Calculated properties

W(CO)6 adsorbed on Mo(110), with half a layer of O in threefold hollows (2×1) (coverage 0.89 per nm², intact) was studied in rev-vdW-DF2 (remark: at best metastable, as a reacted form is lower in r2SCAN+rVV10), where its shortest interfacial C-Mo bond, adsorbate C to substrate Mo equals 2.06 angstrom.